{"formula": "Si2Se3S", "sg": "Cm", "case": "F on S's site, in the growth that favours it most", "xc": "r2SCAN+rVV10 with HSE06 band edges", "formation energy with Fermi level in mid gap [eV]": 1.71}
{"formula": "monoclinic MgTeO4", "sg": "P2/c", "case": "Mg self-interstitial, reservoirs: phases into which the host would decompose", "xc": "r2SCAN with HSE06 band edges", "remark": "further charges may be stable", "formation energy with Fermi level in mid gap [eV]": 2.21}